We ran r2SCAN+rVV10 shifted to the HSE06 gap on the cesium potassium mercury sulfide CsKHgS2 (Cmme, no. 67) and found that its refractive index at 589 nm (along a) is 1.96, its refractive index at 589 nm (along b) is 2.24 and its refractive index at 589 nm (along c) is 2.11.

When the cerium aluminum plutonium oxide CeAl2PuO6 (C2, no. 5) is calculated with r2SCAN+U shifted to the HSE06 gap, the refractive index at 589 nm (at 18° from b) is 2.12, the refractive index at 589 nm (at 18° from c) is 2.12 and the refractive index at 589 nm (nearly perpendicular to the bc plane) is 2.18.

We ran r2SCAN+U shifted to the HSE06 gap on KUBr5 (C2/c) and found that its refractive index at 589 nm (at 10° from c) is 1.74, its refractive index at 589 nm (along b) is 1.80 and its refractive index at 589 nm (at 34° from a) is 1.82.

When the manganese tin vanadium fluoride MnSnVF6 (P-31c, no. 163) is calculated with r2SCAN+U shifted to the HSE06 gap, the refractive index at 589 nm (across c) is 1.71 and the refractive index at 589 nm (along c) is 1.70.

We ran r2SCAN shifted to the HSE06 gap on BaYSi4N7 (P63mc, no. 186) and found that its refractive index at 589 nm (across c) is 2.19 and its refractive index at 589 nm (along c) is 2.20.

We ran r2SCAN+rVV10 shifted to the HSE06 gap on VO3H (P21/m, no. 11) and found that its refractive index at 589 nm (at 42° from c) is 2.12, its refractive index at 589 nm (along b) is 2.26 and its refractive index at 589 nm (at 19° from a) is 2.39.

When the chromium titanium oxide Cr7TiO12 (P1, no. 1) is calculated with r2SCAN+U shifted to the HSE06 gap, the refractive index at 589 nm (at 38° from a) is 2.45, the refractive index at 589 nm (at 5° from c) is 2.62 and the refractive index at 589 nm (at 38° from b) is 2.75.

We ran r2SCAN+U shifted to the HSE06 gap on Cu2Mn3O8 (C2/m) and found that its refractive index at 589 nm (at 21° from c) is 2.49, its refractive index at 589 nm (at 31° from a) is 2.55 and its refractive index at 589 nm (along b) is 2.71.

We ran r2SCAN+rVV10 shifted to the HSE06 gap on BaEuSiS4 (P21/m, no. 11) and found that its refractive index at 589 nm (at 38° from a) is 2.24, its refractive index at 589 nm (along b) is 2.25 and its refractive index at 589 nm (at 20° from c) is 2.33.

When the silver platinum fluoride AgPtF5 (C2/c, no. 15) is calculated with r2SCAN shifted to the HSE06 gap, the refractive index at 589 nm (at 7° from c) is 1.77, the refractive index at 589 nm (nearly perpendicular to the bc plane) is 1.86 and the refractive index at 589 nm (along b) is 2.11.

We ran r2SCAN shifted to the HSE06 gap on the rubidium actinium bismuth oxide Rb3AcBi2O6 (P-3m1, no. 164) and found that its refractive index at 589 nm (across c) is 1.96 and its refractive index at 589 nm (along c) is 1.90.

We ran r2SCAN+rVV10 shifted to the HSE06 gap on RbKPuCl6 (P-31c) and found that its refractive index at 589 nm (across c) is 1.68 and its refractive index at 589 nm (along c) is 1.65.

We ran r2SCAN+rVV10 shifted to the HSE06 gap on CsGaS3 (P21/c) and found that its refractive index at 589 nm (at 7° from a) is 2.02, its refractive index at 589 nm (along b) is 2.08 and its refractive index at 589 nm (nearly perpendicular to the ab plane) is 2.21.

When the thallium silver palladium oxide Tl2Ag2PdO6 (C2/m, no. 12) is calculated with r2SCAN shifted to the HSE06 gap, the refractive index at 589 nm (at 31° from c) is 2.56, the refractive index at 589 nm (at 30° from a) is 2.84 and the refractive index at 589 nm (along b) is 2.88.

When Cs2KTl3Br6 (C2/m) is calculated with r2SCAN+rVV10 shifted to the HSE06 gap, the refractive index at 589 nm (along c) is 1.94, the refractive index at 589 nm (along a) is 1.97 and the refractive index at 589 nm (along b) is 1.99.

We ran r2SCAN+rVV10 shifted to the HSE06 gap on CeAgTeSe (R-3m) and found that its refractive index at 589 nm (across c) is 2.88 and its refractive index at 589 nm (along c) is 2.85.

When TlPdPS4 (I4/mcm) is calculated with r2SCAN+rVV10 shifted to the HSE06 gap, the refractive index at 589 nm (across c) is 2.41 and the refractive index at 589 nm (along c) is 2.93.

When MnGa2Se2S2 (C2) is calculated with r2SCAN shifted to the HSE06 gap, the refractive index at 589 nm (nearly perpendicular to the ac plane) is 2.52, the refractive index at 589 nm (at 12° from a) is 2.55 and the refractive index at 589 nm (at 56° from c) is 2.55.

We ran r2SCAN+rVV10 shifted to the HSE06 gap on the lithium neptunium tin chloride LiNpSn2Cl8 (P-1, no. 2) and found that its refractive index at 589 nm (at 49° from b) is 1.92, its refractive index at 589 nm (at 35° from a) is 1.95 and its refractive index at 589 nm (at 31° from c) is 2.00.

When defect chalcopyrite ZnGa2S4 (I-4, no. 82) is calculated with r2SCAN shifted to the HSE06 gap, the refractive index at 589 nm (across c) is 2.43 and the refractive index at 589 nm (along c) is 2.44.

When the thallium scandium plutonium selenide Tl3ScPu2Se6 (C2/m, no. 12) is calculated with r2SCAN+rVV10 shifted to the HSE06 gap, the refractive index at 589 nm (at 28° from c) is 2.97, the refractive index at 589 nm (at 10° from a) is 3.10 and the refractive index at 589 nm (along b) is 3.23.

When the barium magnesium oxide BaMgO2 (P3121, no. 152) is calculated with r2SCAN shifted to the HSE06 gap, the refractive index at 589 nm (across c) is 1.83 and the refractive index at 589 nm (along c) is 1.84.

When YMnTeO6 (C2/c, no. 15) is calculated with r2SCAN+U shifted to the HSE06 gap, the refractive index at 589 nm (at 29° from c) is 1.88, the refractive index at 589 nm (at 30° from a) is 1.98 and the refractive index at 589 nm (along b) is 2.05.

We ran r2SCAN shifted to the HSE06 gap on Na4ZnU3N8 (R-3m) and found that its refractive index at 589 nm (across c) is 2.95 and its refractive index at 589 nm (along c) is 2.29.